Within LAK, Sc₂TiAs₃ (I4/mmm, #139) is found to have a density of electronic states g(E) within roughly 0.2 eV on either side of the Fermi level of 0.402 states/eV per atom.